Calculated properties

[LDA] (010)-oriented monoclinic Ga3AlN3P surface in Cm, 5.0 Å thick film: E_vac − E_VBM = 5.61 eV
[HSE06@PBE] (110)-oriented zinc-blende MgSe surface, 12.6 Å thick film: E_vac − E_VBM = 6.93 eV
[RPBE] (10-10)-oriented w-BN surface, 13.3 Å thick film: E_vac − E_VBM = 6.37 eV
[PBE+D3(BJ)] (110)-oriented c-BAs surface, 20.4 Å thick film: E_vac − E_VBM = 4.93 eV
[PBE] TiCl3, Sn substituting for Ti in a sheet, 1 in 8: E_vac − E_VBM = 5.36 eV
[PBE] (10-10)-oriented wurtzite Si0.5Ge0.5 surface, 6.8-Å-thick slab passivated with hydrogen: E_vac − E_VBM = 4.57 eV
[PBEsol] Ge3STe2 in Cm, (010) surface, 8.1 Å film: E_vac − E_VBM = 4.81 eV
[SCAN] (100)-oriented orthorhombic Ga2S3 surface in Imm2, 9.1 Å thick film: E_vac − E_VBM = 6.26 eV
[HSE06@PBE] M'-YTaO4 in P2/c, (010) surface, 5.5 Å film: E_vac − E_VBM = 8.87 eV
[HSEsol] InGaSe2 in P63mc, sheet, 1 layer (remark: doubtful): E_vac − E_VBM = 6.45 eV
[PBEsol] (010)-oriented orthorhombic NaBiS2 surface in Fdd2, 8.7 Å thick film: E_vac − E_VBM = 4.82 eV
[PBEsol] (110)-oriented orthorhombic Cd2ZnTe3 surface in Cmc21, 13.2 Å thick film: E_vac − E_VBM = 5.29 eV